| Compound | Symmetry | Method | Mean density of states in a window of roughly ±0.2 eV centred on EF [states/eV per atom] |
|---|---|---|---|
| SnInTi₄ | P-6m2 | r²SCAN | 0.945 |